With r2SCAN, we obtain for an O atom (bonded to 3 In and 1 Ga; 3.33 Å from the defect) at an O vacancy with one H 4.0 Å away (charge -1; as H on metal; the missing O was bonded to 2 In and 2 Zn; the metals nearest to the vacant site are Ga at 1.6 Å, In at 1.6 Å, Zn at 2.1 Å, Ga at 3.2 Å and Zn at 3.4 Å) in amorphous multicomponent oxide with In, Ga and Zn cations in a mole ratio of 3:1:1 (remark: not checked against measurements; a learned potential made the glass; it may ionize in a larger cell; metals trap two of the electrons, and in HSE06 such forms are almost never as stable as charge +1; without the cell's charged background, about 0.2 eV higher per unit of positive charge; with the core hole its sign may differ) an initial-state O 1s binding-energy shift (relative to its element's mean in the defect-free film) of 0.11 eV and an initial-state O 1s binding-energy shift (relative to the same atom without the defect) of -0.30 eV.
With dielectric-dependent range-separated hybrid r²SCAN, we obtain for Ni on Mo's site beside an adatom of H in free-standing monolayer 2H-MoS2 a most stable charge with Fermi level in mid gap of 0.00 e, a highest stable charge of 1 e and a lowest stable charge of -1 e.
Calculations on the reaction OH* + H* → O* + H2(g) (elimination from an adsorbed fragment; the group's H leaves with the other site's H, and its O atom bonds to that site) at two bonded surface atoms (Al-OH and N-H) on otherwise clean AlN(10-10) (1.23 nm² cell) with transition-state theory on r²SCAN+rVV10 (remark: not checked against measurements; its electronic state is in doubt) yield a log10 of the rate constant of crossing the barrier in s⁻¹ (1100 °C) of -4.1, a log10 of the rate constant of crossing the barrier in s⁻¹ (1350 °C) of -1.5 and a log10 of the rate constant of crossing the barrier in s⁻¹ (1600 °C) of 0.4.
With r²SCAN with half a core hole, we obtain for the O atom (of those within 4 Å) whose 1s level changes most at an O vacancy (charge 0) in a-InGaO (In:Ga = 3:1) (remark: such values missed their lab check; a learned potential made the glass; some sites may ionize in a larger cell; some sites aren't minima in HSE06; some sites include a lasting rearrangement of the glass) an onset of the O K-edge absorption (where the cross-section reaches 0.25 Mb, with 1 eV broadening, calibrated to ZnO's measured peak, mean over 28 sites) of 531.19 eV, an onset of the O K-edge absorption (where the cross-section reaches 0.25 Mb, with 1 eV broadening, calibrated to ZnO's measured peak, lowest of 28 sites) of 529.41 eV, an onset of the O K-edge absorption (where the cross-section reaches 0.25 Mb, with 1 eV broadening, calibrated to ZnO's measured peak, highest of 28 sites) of 532.06 eV, a scatter (1σ) of the onset of the O K-edge absorption (over 28 sites) of 0.53 eV, an onset of the O K-edge absorption (where the cross-section reaches 0.25 Mb, with 1 eV broadening, calibrated to ZnO's measured peak, mean over the 10 sites where it's bonded to 2 In and 1 Ga) of 531.31 eV and an onset of the O K-edge absorption (where the cross-section reaches 0.25 Mb, with 1 eV broadening, calibrated to ZnO's measured peak, mean over the 3 sites where it's bonded to 2 In and 2 Ga) of 531.34 eV.
Calculations on an adsorbed atomic O layer on the Ir(111) face (15.5 O atoms/nm²) with BEEF-vdW on rescaled rev-vdW-DF2 geometries (remark: the same calculation in rev-vdW-DF2 missed its lab check on pure metals; metastable, as a structure with a displaced host atom lies lower) yield a mean adsorption energy per O atom (O taken from gaseous H2O minus H2, negative if exothermic) of 1.43 eV.
Calculations on a Zn atom (neighbours O at 1.92, 1.92 and 2.07 Å; H at 1.68 Å; nearest metal Zn at 2.67 Å; 1.68 Å from the defect) at interstitial H (charge -1; as H on metal; nearest metals Zn at 1.7 Å, Zn at 1.7 Å, Zn at 3.1 Å, Zn at 3.1 Å and Zn at 3.3 Å) in amorphous In-Ga-Zn oxide (In:Ga:Zn = 1:3:6) with r2SCAN (remark: such values missed their lab check; a learned potential made the glass; usually not the lowest form at this charge; the sign means little, as η is near 1) yield a quadrupole coupling C_Q of ⁶⁷Zn of -19.2 MHz and a field-gradient asymmetry η of 0.95.
Calculations on the band of the Si-O stretch of OH bonded to Si (mixed with the motion of the slab's own bonds; the lower in wavenumber of 2 such; one mode per cell) at the reacting site after the step O-Hf(C5H5)(NMe2)2* → O-HfH(C5H5)(NMe2)* + MeN=CH2 (earlier: HfCp(NMe2)3 binds at O-H and loses NMe2 as HNMe2) on (101) surface of α-cristobalite SiO<sub>2</sub> with 4.9 Q³ silanols/nm² (1.6 nm² cell) with PBEsol (remark: the product may have lower forms) yield a mean length of the stretching bonds of 1.636 Å.
Calculations on the Au interstitial in zinc-blende gallium(III) phosphide (in the lowest form on its migration path) with PBEsol (remark: a rival form or path lies close; not checked against measurements) yield a lowest principal value of the elastic dipole (positive if it expands the crystal) (charge +1, Fermi level at the valence band top) of 9.6 eV, a middle principal value of the elastic dipole (positive if it expands the crystal) (charge +1, Fermi level at the valence band top) of 10.3 eV and a highest principal value of the elastic dipole (positive if it expands the crystal) (charge +1, Fermi level at the valence band top) of 17.2 eV.
With HISS, we obtain for defect complex of an oxygen vacancy and an added nitrogen atom near the a-HfO<sub>2</sub>/a-SiO<sub>2</sub> heterointerface (2.0 Å into the amorphous HfO2 from interface 1) (remark: one site in one model; includes a wider rearrangement of the stack; the same calculation in HSE06 missed its lab check) a transition level above valence band of amorphous HfO2 (+3/-1) of 2.03 eV.
Calculations on the gas-phase ligand exchange Hf(N(CH3)2)3Cp + AlCl3 → Hf(N(CH3)2)3Cl + AlCpCl2 with ωB97X-D3(BJ) yield a reaction entropy at 298 K and 1 bar of 28.0 J/(mol K) and a zero-point contribution to the reaction enthalpy of -0.4 kJ/mol.
Calculations on an extra Ni atom in amorphous InGaZnO4 (Fermi level at mid-gap) with r²SCAN+rVV10 on r²SCAN geometries (remark: not checked against measurements; a learned potential made the glass) yield a most stable charge state of 2 e.
With B3LYP-D4/C-PCM, we obtain for the oxidative attack of H<sub>2</sub>O<sub>2</sub> on the In–As bond of the In(OH)<sub>2</sub>(H<sub>2</sub>O)–AsH<sub>2</sub> cluster model of InAs in water (2 further explicit waters, etchant at 1 mol/L, multistep oxidation) (remark: this method missed its lab check; the metal has fewer neighbors than in many solids, so may react far more easily than its film; the metal may hold too few waters; ωB97M-V's barriers on metals are below measured ones) a Gibbs energy rise at 25 °C (between the two points that set ωB97M-V's barrier) of 114.2 kJ/mol.
Calculations on anatase TiO<sub>2</sub>:Sc,Sb (1 Sc and 1 Sb at Ti sites, 16-formula-unit cell) (lowest arrangement found, stress-free, space group Pm) with r²SCAN+rVV10 (remark: not checked against measurements) yield a share of O in the valence band edge of 0.97 and a share of Ti in the conduction band edge of 0.97.
Calculations on SiGeSeTe in SnS-type monolayer form, Si and Te up, Ge and Se down (relaxed from a polar start) with r²SCAN+rVV10 (remark: not checked against measurements; another form is lower than the polar one) yield a shortest Ge-Se distance (Ge with 5 neighbors) of 2.61 Å, a longest Ge-Se distance (Ge with 5 neighbors) of 3.33 Å, a Ge-Te distance (Ge with 5 neighbors) of 2.73 Å, a Si-Se distance (Si with 5 neighbors) of 2.40 Å, a shortest Si-Te distance (Si with 5 neighbors) of 2.71 Å and a longest Si-Te distance (Si with 5 neighbors) of 3.23 Å.
Calculations on an O vacancy with added 2 F near the interface of SiO2 on Si0.75Ge0.25(001) strained to Si (5.6 Å into the amorphous SiO2 from interface 1) with r2SCAN (remark: one site in one model; its depth differs with its charge; not checked against measurements) yield a passivation reaction energy (negative if exothermic) exchanging atoms with F2 molecules (Fermi level at mid-gap of Si0.75Ge0.25) of -9.73 eV and a passivation reaction energy (negative if exothermic) from 2 HF, releasing H2 (Fermi level at mid-gap of Si0.75Ge0.25) of -4.09 eV.
With r²SCAN+rVV10, we obtain for ZrO<sub>2</sub> + 6.25 at.% La (cation basis), orthorhombic Pbca, antipolar, with 1.56% of O sites empty to balance the dopant charge (clamped to the polar phase's (111) plane at -2% biaxial strain, in its own lowest orientation, one quasi-random Zr30La2O63 cell) (remark: not checked against measurements) an energy relative to the polar Pca21 film of -4.3 meV per formula unit.
Calculations on an O atom (bonded to 1 In and 2 Ga; 3.00 Å from the defect) at interstitial H (charge -1; as a hydroxyl; nearest metals Ga at 2.4 Å, In at 2.5 Å, In at 2.8 Å, In at 3.0 Å and In at 3.6 Å) in amorphous multicomponent oxide with In, Ga and Zn cations in a mole ratio of 3:2:1 with HSE06 on r²SCAN geometries (remark: such values missed their lab check; a learned potential made the glass; it may ionize in a larger cell; metals trap two of the electrons, and in HSE06 such forms are almost never as stable as charge +1; the sign means little, as η is near 1) yield a quadrupole coupling C_Q of ¹⁷O of 4.40 MHz.
With rev-vdW-DF2, we obtain for the band of the umbrella of GeH3 bonded to Ge (one mode per cell) at the reacting site after the step Ge2H6(g) → Ge2H5* + H* (at the two atoms of one dimer (bare Si and bare Si)) on otherwise H-passivated Si(001)-(2×1) surface (2.4 nm² cell) (remark: the product may have lower forms) a harmonic wavenumber of 757 cm-1.
Calculations on SiH<sub>2</sub>Cl<sub>2</sub> on OH/H-terminated GaAs(110), one OH per top Ga and one H per top As (coverage 0.74 per nm², reacted: split into SiOH3Cl (with OH from the surface, unbound) and Cl (on Ga), 1 Si-Cl bond opened) with r²SCAN+rVV10 (remark: not checked against measurements; the surface is metastable, as it has a lower form; other products may be lower) yield a reactive adsorption energy from the gas (negative if exothermic) of -1.71 eV.
With harmonic transition-state theory on optB88-vdW//rev-vdW-DF2, we obtain for the reaction Ru(acac)2(CO)* → Ru(acac)(CO)* + acac* on Ru(10-15) (acac: acetylacetonate) (remark: the same calculation in rev-vdW-DF2 missed its lab check on barriers; the barrier may be too low, as DFT didn't follow the whole path) a log10 of the forward rate constant in s⁻¹ (200 °C) of 9.3, a log10 of the forward rate constant in s⁻¹ (300 °C) of 9.9, a log10 of the forward rate constant in s⁻¹ (400 °C) of 10.3 and a log10 of the backward rate constant in s⁻¹ (300 °C, per site at unit coverages) of 3.3.
With ωB97M-V//ωB97X-D3(BJ), we obtain for gaseous Co(OAc)3 (name: tris(acetato)cobalt) (remark: not checked against measurements; spin-contaminated) a vertical electron affinity of 1.04 eV.
Calculations on SiH<sub>3</sub>Cl* → SiH<sub>2</sub>Cl* + H* on F-precovered, Si-terminated Mo<sub>3</sub>Si(110) (17.7 F/nm²) (1.35 nm² cell) with harmonic transition-state theory on RPBE//rev-vdW-DF2 (remark: the surface itself rearranges; the layer rearranges into a higher form than its reference, and a lower one may exist; the reactant is unbound in this method, so this means little) yield a log10 of the forward rate constant in s⁻¹ (200 °C) of -27.3, a log10 of the forward rate constant in s⁻¹ (300 °C) of -20.6 and a log10 of the forward rate constant in s⁻¹ (400 °C) of -15.9.
With HSE06, we obtain for Au on Ga's site in wurtzite GaN (P63mc) (charge +1, spin 3/2, about C3v symmetry, nucleus: N with 4 Ga at 1.94 to 1.95 Å, 4.92 Å from the atom with the most spin, mean of 3 alike) an isotropic ¹⁴N hyperfine coupling a of 0.87 MHz, an axial ¹⁴N hyperfine coupling b (A∥ = a + 2b) of 0.47 MHz, a quadrupole coupling eQVzz/h of ¹⁴N of 0.17 MHz, a field-gradient asymmetry η of 0.29, a net spin on the atom (in its Voronoi cell) of 0.024 electrons and a net s spin on the atom (in its PAW sphere) of 0.001 electrons.
Calculations on O-site Cl in amorphous Ga-Zn mixed oxide ([Ga]:[Zn] = 1:5) (mean over sites) with DD-PBE0 (remark: a learned potential made the glass; not checked against measurements) yield a Fermi level, counted upwards from the conduction band minimum, at which the ion takes two electrons and parts into a neutral O vacancy and a distant ion (charge +1) of -0.26 eV.
With harmonic transition-state theory on rev-vdW-DF2, we obtain for SiCl<sub>4</sub>* → SiCl<sub>3</sub>* + Cl* over Ni-terminated δ-Ni<sub>2</sub>Si(100) (axes b < a < c) in the presence of 13.4 Si per nm² (1.05 nm² cell) (remark: this method missed its lab check on clean surfaces' barriers; the surface itself rearranges; the saddle is mainly another motion than the bond's breaking) a log10 of the backward rate constant in s⁻¹ (300 °C, per site at unit coverages) of -5.4.
Calculations on the reactant complex of the gas-phase insertion RuF5 + SiCl2 → Ru(SiCl2F)F4 (quartet) with ωB97X-D3(BJ) yield an entropy at 298 K and 1 bar relative to the separated reactants of -167.4 J/(mol K), a Ru-Cl distance (additional bond between the two reactants) of 2.32 Å, a Ru-Cl Mayer bond order (additional bond between the two reactants) of 0.82, a total Hirshfeld charge on the first reactant's atoms of -0.08 e and a net spin population on the first reactant's atoms of 2.90.
Calculations on the complex formed by a Na dopant on a Zn site and an Ag dopant on a Zn site in wurtzite zinc(II) oxide (P6<sub>3</sub>mc) (charge -1, spin 1/2, about Cs symmetry, nucleus: O with 3 Zn at 1.94 to 1.95 Å and 1 Ag at 2.26 Å, 2.26 Å from the atom with the most spin, mean of 2 alike) with r²SCAN on HSE06 geometries (remark: sensitive to the k-mesh; in a test radical the isotropic part was over 25% off the all-electron value) yield an isotropic ¹⁷O hyperfine coupling a of -24.7 MHz and an axial ¹⁷O hyperfine coupling b (A∥ = a + 2b) of -15.4 MHz.
Calculations on h-BN-like Zn<sub>0.67</sub>Mg<sub>0.33</sub>O with 4.17% Ca substitution on the cation sublattice, layers constrained to be planar (stress-free, one quasi-random Zn30Mg16Ca2O48 cell) with HSE06 on r²SCAN+rVV10 geometries (remark: not checked against measurements) yield an energy relative to the wurtzite phase of 61.9 meV per formula unit.
Calculations on an O atom (bonded to 3 Hf at 2.06 to 2.17 Å; 2.7 Å from the defect's centre; 4.7 Å into the monoclinic HfO2(010) from the electrode's outer plane) at Ti on Hf's site (2.9 Å into the monoclinic HfO2(010) from the electrode's outer plane) in a stack of stack of HfO<sub>2</sub> (monoclinic, (010) orientation) between TiN(001) electrodes with its oxygen content raised by 7.5 atoms/nm² with r2SCAN (remark: one small model of the interface) yield a Bader charge of O (ground state) of -1.35 e and a gain of electrons on the atom with a core hole (in the bands within about 1 eV of the Fermi level) of 0.00.
With rev-vdW-DF2//r²SCAN+rVV10, we obtain for the removal of one surface atom as NH3(g) on clean ZrN(100) surface after uptake of 14.3 H atoms/nm² (0.84 nm² cell) (remark: not checked against measurements; a rebuilt layer, which a real surface needn't reach; an upper bound) a removal energy (at the easiest site found, with any ligands taken from the surface) of 1.56 eV.
Calculations on a surface Al atom (bonded to 6 Al, and to N of the adsorbate; 0.6 Å above the adsorbate-free surface's top heavy atom; one of 2 alike) beside intact adsorbed Sn(NMe2)4 on bare Al(111) (coverage 0.91 per nm²) with r²SCAN+rVV10 (remark: partly dissociated, with a bond stretched by over 18%; at best metastable, as a reacted form is lower) yield a shortest bond length Al-Al of 2.83 Å, a longest bond length Al-Al of 2.93 Å and a bond length Al-N (to the adsorbate) of 1.94 Å.
With r²SCAN with HSE06 band edges + a polaron self-interaction correction, we obtain for a Ca dopant on an Al site in Al7 Ga1 N8 (Cm) (an ordered alloy, on the 2a site with 4 N neighbours at a mean 1.90 Å) (remark: such peaks were too low in GaN; this method missed its lab check on levels) an emission peak if radiative (electron capture at charge 0) of 3.13 eV.